substrate-free HfO₂ film 6 cation layers thick, cut parallel to the (100) plane of the non-polar Pbcn crystal, planes indexed in a 4.9 × 5.7 × 5.2 Å lattice, strained by -3% along both in-plane axes, bare surfaces by r²SCAN+rVV10 (remark: not checked against measurements; it may have no barrier to the lower form; only metastable; the k-mesh can miss a band edge) → EEA from the bulk CB edge on the high-vacuum-level side of the film 2.60 eV, E_vac − E_CBM(bulk) at the face with the lower vacuum level 2.36 eV
isolated slab with 8 metal-atom layers built from bulk P21/c ZrO₂ in the (101) orientation, H₂O adsorbed on both faces, 3 per 42 Å² on each by one-shot HSE06 on r²SCAN+rVV10 orbitals and geometries (remark: not checked against measurements; sensitive to the arrangement of H; the k-mesh can miss a band edge) → EA (bulk band edge, mean of both faces) 1.60 eV
a free-standing (101) film of 6 cation layers cut from rutile (P42/mnm) GeO2, 2×1 cell, with 6 H2O taken up on each face per 46 Å² cell by r²SCAN+rVV10 (remark: not checked against measurements; some molecules are loosely bound and turn easily; sensitive to the arrangement of H; the k-mesh can miss a band edge) → EA (bulk band edge, mean of both faces) 3.82 eV
freestanding (100)-oriented cubic fluorite CeO₂ (Fm-3m) film 4 cation layers thick, adsorbate-free by HSE06 on r²SCAN+rVV10 geometries (remark: not checked against measurements; the k-mesh can miss a band edge) → EA (bulk band edge, mean of both faces) 4.75 eV